formula, symmetry, theory, plasma frequency [eV], rms band velocity at the Fermi level [×10⁵ m/s], ρλ [×10⁻¹⁶ Ω m²], "ħω_p,min [eV]", Drude plasma energy (maximum over directions) [eV], ρλ product along the best axis [×10⁻¹⁶ Ω m²]
Mn2RuIr9, P4/mmm, r2SCAN, 4.89, 4.16, 9.09, 3.23, 5.54, 7.21
Ca3Ni4P4, Immm, r2SCAN, 3.58, 3.74, 15.0, 3.21, 4.19, 11.3